## the gas-phase dissociative electron attachment e⁻ + Sn(acac) → Sn + acac⁻, acac: acetylacetonato
r2SCAN-D4//ωB97X-D3(BJ) results
remark: not checked against measurements; an atom's spin-orbit lowering may be too small
thermochemical threshold energy at 0 K: 0.91 eV

## solution-phase reaction H2O + Si(OH)3(OSiH3) → SiH3(OH) + Si(OH)4 (solvent: water), 1 M undissociated species in pure water, implicit solvent only
LC-ωPBE-D3(BJ)/SMD//B3LYP-D4 results
remark: checked against only a few measurements
Gibbs energy of reaction at 25 °C: 6.6 kJ/mol

## low-cristobalite SiO2 (101) facet terminated by single silanols at 4.9/nm², C atom (in C3H8Si; bonded to 2 H and Si) of the adsorbed product of the step O-SiMe3* + H → O-SiMe2(CH2)* + H2 (earlier: SiMe3(NMe2) binds at O-H and loses NMe2 as HNMe2), 0.61 nm⁻² coverage
r2SCAN ΔSCF on r2SCAN+rVV10 geometries results
remark: not checked against measurements; the product may have lower forms; about the mean of a spin-split line
initial-state part of the C 1s shift (relative to C bonded to 3 H and Si in gaseous SiMe3(NMe2)): 1.31 eV

## Ta(NH2)(HI)* → Ta(NH2)* + HI* on TaN(10-11) (ε phase, N-term.)
r2SCAN+rVV10//rev-vdW-DF2 results
remark: this method puts whole depositions too far uphill
reaction energy (each species adsorbed separately): -0.17 eV

## ScF3(100), fivefold site, reaction Sc* + 3 F* + 3 HCOOH(g) → Sc vacancy + Sc(HCOO)3(g) + 3 HF(g) at a top Sc atom (originally bonded to 5 F), in-plane supercell area: 1.62 nm2
rev-vdW-DF2//r2SCAN+rVV10 results
remark: r2SCAN+rVV10 missed its lab check on which materials etch; the vacancy's form may be peculiar to r2SCAN+rVV10
overall reaction energy per atom removed: 4.90 eV

## gaseous Sn(OH)(OiPr), name: hydroxo(isopropoxo)tin
CCSD(T)//ωB97X-D3(BJ) results
remark: not checked against measurements
vertical ionization energy: 9.52 eV
adiabatic ionization energy: 8.97 eV
vertical electron affinity: 0.40 eV
adiabatic electron affinity: 0.62 eV
anion vertical detachment energy: 0.99 eV

## the gas-phase dissociation SnF3(OH) → SnF2(OH) + F
ωB97M-V//ωB97X-D3(BJ) results
remark: not checked against measurements
bond dissociation energy at 0 K: 4.60 eV

## H at a subsurface interstitial site of Pt(111), H coverage of 2.1 atoms/nm², most favorable site at most 2.15 Å beneath the surface
r2SCAN+rVV10 on rescaled rev-vdW-DF2 geometries results
remark: the same calculation in rev-vdW-DF2 missed its lab check on pure metals
absorption energy (H taken from gaseous ½ H2, negative if exothermic): 0.26 eV
energy relative to H on the surface: 0.88 eV